Q: What does r²SCAN+rVV10 give for HNEt2 adsorbed on amorphous HfO2 with 6.7 OH per nm² (non-dissociative adsorption, θ = 0.84 nm⁻²) (remark: one small patch, and a learned potential made the glass)?
A: The d_min(N_ads-Hf_surf) is 2.47 Å, the largest change in carbon-nitrogen bond length on adsorption is 0.026 Å and the largest change in carbon-hydrogen bond length on adsorption is -0.010 Å.